Computed values

crystal; symmetry; theory; ω_p [eV]; square root of the mean-square Fermi velocity [×10⁵ m/s]; bulk resistivity × electron mean free path [×10⁻¹⁶ Ω m²]; minimum plasma energy ħω_p [eV]; maximum Drude plasma frequency [eV]; resistivity scaling figure of merit ρλ for the best axis [×10⁻¹⁶ Ω m²]
hexagonal Co6IrPt; P-6m2; DFT-r2SCAN; 5.40; 4.07; 8.72; 4.99; 6.15; 5.84